Simulation summary

According to DFT-r2SCAN, the B_Mg-Al_Mg complex in Mg1 O1 (charge +2, Cs symmetry, atom: the defect's B, with 3 O and 3 Mg as neighbours) has an Einstein frequency along the stiffest axis (all other atoms fixed) of 1017 cm⁻¹, a single-atom vibrational frequency along the axis of intermediate stiffness with all other atoms frozen of 1008 cm⁻¹ and a ν̃_E (softest axis, all other atoms fixed) of 650 cm⁻¹.